Calculated properties

- α-Al2O3 (R-3c), C on O's site next to Ca on Al's site, charge -1, spin 1, about C1 symmetry, nucleus: O with 4 Al at 1.85 to 2.01 Å, 2.63 Å from the atom with the most spin: r2SCAN on HSE06 geometries ¹⁷O quadrupolar coupling constant C$_Q$ 2.53 MHz, atomic spin population (Voronoi partitioning) 0.051 electrons
- monoclinic HfO$_2$ (P2$_1$/c, No. 14), pair made of a substitutional Sn impurity at the Hf site and a substitutional Y impurity at the Hf site (SnHf–YHf), charge 0, spin 1/2, about C1 symmetry, nucleus: O with 3 Hf at 2.05 to 2.13 Å, 2.74 Å from the atom with the most spin: DD-PBE0 on HSE06 geometries (remark: the sign means little, as η is near 1) ¹⁷O quadrupolar coupling constant C$_Q$ -0.60 MHz